Simulation summary

| Compound | System | Method | Remark | Result |
|---|---|---|---|---|
| Mn on free-standing pristine 1L 1H-WSe2 under +4% biaxial strain (tensile) | where it lands | r²SCAN+rVV10 | this method missed its lab check | d_⊥ from the sheet mid-plane 3.27 Å |
| single B atom interacting with a perfect free-standing monolayer of 1H-MoS2 | where it lands | r²SCAN+rVV10 | bonds of the sheet break open | absolute height relative to the sheet midplane 1.71 Å; Bader charge q on the B atom 1.22 e; local magnetic moment of B (PAW sphere) 0.03 μB; shortest guest–sheet B–S distance 1.83 Å; shortest guest–sheet B–Mo distance 2.12 Å; largest shift in position of a sheet atom 0.42 Å |
| Sc adatom on free-standing graphene with a F-passivated six-atom pore (one ring missing), one F on each of the 6 rim atoms | where it lands | r²SCAN+rVV10 | this method missed its lab check | d_⊥ from the sheet mid-plane 1.85 Å |